Calculated properties

According to DFT (LDA), monoclinic Co3Ni3GeSi2 (Pm) has a magnetic moment of 0.14 μB per atom.